- α-Li₃N: DFT-PBEsol directional harmonic mean hole mass ⟨1/mh*⟩⁻¹ 1.348 m0